{"formula": "MnHfAs2", "sg": "No. 164", "case": "neutral C interstitial, supercell of 32 atoms", "xc": "r²SCAN+rVV10", "density of states N(E) averaged over approximately EF ± 0.4 eV [states/eV per atom]": 0.344, "electron spin polarization in an energy window around EF [%]": 3.38, "largest local magnetic moment (spin contribution) [μB]": 4.176}
{"formula": "TiCoSi", "sg": "No. 189", "case": "substitutional Ta impurity at the Ti site, 1-in-9 replacement", "xc": "PET-OMat-S (machine-learned potential)", "ΔE_sub [eV]": 0.46}
{"formula": "(010) Pb4SnSe4Te surface", "sg": "No. 8", "case": "slab thickness = 8.7 Å", "xc": "HSE12s", "remark": "doubtful: it includes the strain energy of another functional's geometry", "surface energy [J m-2]": 0.22}
{"formula": "MgCd2HgTe4", "case": "(11-20)-cut slab, thickness ≈ 9 Å, S substituted for the outermost Te", "xc": "r2SCAN", "calculated electronic band gap [eV]": 1.33}
{"formula": "(001) ScGaO3 surface", "sg": "No. 15", "case": "slab thickness = 10.6 Å", "xc": "HSE06", "calculated electronic band gap [eV]": 4.67}
{"formula": "Ni2AgCuIn2", "sg": "P3m1", "case": "(11-20) surface, 8.7 Å film", "xc": "PBEsol", "surface energy [J m-2]": 1.08}
{"formula": "Y4Ir7Ge6", "sg": "No. 229", "case": "neutral Ge vacancy defect, supercell of 34 atoms", "xc": "PBEsol", "density of states N(E) averaged over approximately EF ± 0.4 eV [states/eV per atom]": 0.475}
{"formula": "(110) NbRu5Al4 surface", "sg": "No. 123", "case": "slab thickness = 8.6 Å", "xc": "r²SCAN+SOC", "calculated electronic band gap [eV]": 0.00}
{"formula": "NbMo4", "case": "(010) film, about 9 Å thick ({110} on the underlying cubic axes), with Re for the outermost Mo", "xc": "SG4", "calculated electronic band gap [eV]": 0.00}
{"formula": "(100) SrTcO3 surface", "sg": "No. 12", "case": "slab thickness = 18.2 Å", "xc": "HSE06", "surface energy [J m-2]": 0.44}
{"formula": "Ruddlesden–Popper Sr3Ti2O7", "sg": "No. 139", "case": "substitutional In impurity at the Sr site (12-fold site), 1-in-6 replacement", "xc": "r2SCAN", "remark": "doubtful: the moment doesn't fit the electron count, so bands are partly filled on this k-mesh", "net spin magnetization integrated over the cell [μB]": 0.874, "largest local magnetic moment (spin contribution) [μB]": 0.394}
{"formula": "Sc4InGaN6", "sg": "No. 6", "case": "substitutional C impurity at the N site (next to 1 In and 5 Sc), 1-in-12 replacement", "xc": "HSE06", "calculated maximum gap around the Fermi energy [eV]": 1.227, "calculated highest occupied to lowest unoccupied eigenvalue gap [eV]": 0.000}